Computed values

formula; symmetry; case; method; remark; result
Fe2P-type BaCl₂; -; -; r²SCAN; -; calculated band-gap energy 5.1 eV
AsNO; I2₁2₁2₁, no. 24; -; r²SCAN; -; V/N 15 Å3/atom
trigonal BaSi₂; P3̄m1, no. 164; uniaxially strained by +1.2% along [0001]; PBEsol; -; "mean density of states in a window of roughly ±0.2 eV centred on EF 0.365 states/eV per atom; mean magnitude of the group velocity on the Fermi surface 5.973 10⁵ m/s; E_strained − E_unstrained 0.799 meV atom⁻¹; longitudinal stress in uniaxial tension (+) or compression (−) 0.718 GPa"
CaCdAsH; P63mc; +1% uniaxial strain along [11-20]; GAM; -; "E_strained − E_unstrained 0.368 meV atom⁻¹; longitudinal stress in uniaxial tension (+) or compression (−) 0.596 GPa"
ordered MoAs₀.₅P₀.₅; Pmn2₁, no. 31; -; PBEsol; -; ΔHf -0.5 eV per atom
ordered PbSnSe₀.₅Te₁.₅; R3m, no. 160; (0001) plane strained biaxially by -1%; rev-vdW-DF2; doubtful: the gap is so narrow that the bands may be crossed or inverted; calculated minimum vertical band gap 0.234 eV
AgIn; C2/m, no. 12; -; PBEsol; -; "mean density of states in a window of roughly ±0.2 eV centred on EF 0.318 states/eV per atom; mean magnitude of the group velocity on the Fermi surface 12.12 10⁵ m/s"
CuAu-type CuInS₂; -; (001) plane strained biaxially by +1%; BEEF-vdW; -; "E_strained − E_unstrained 0.887 meV atom⁻¹; mean biaxial stress (tension positive) 0.675 GPa"